Computed values

potassium tetrachloroferrate(III) (KFeCl$_{4}$) (P2$_{1}$/c) was studied in hybrid DFT (HSE06), where its maximum local spin moment equals 4.039 Bohr magnetons.
a LiNd$_{2}$O$_{3}$H(0 1 0) slab (Immm) (film thickness 3.6 Å) was studied in DFT (PBEsol), where its maximum local spin moment equals 2.850 Bohr magnetons.